Computed values

compound & space group & case & functional & density of states within about 0.2 eV of the Fermi level [states/eV per atom] & mean Fermi velocity [10⁵ m/s] \\
\hline
TaAl3 & I4/mmm & on the lattice of HfAl3 & r²SCAN+rVV10 & 0.159 & 3.525 \\